InGaTe2 in P4/mmm, at 6 GPa / MVS / density of states within about 0.2 eV of the Fermi level: 0.381 states/eV per atom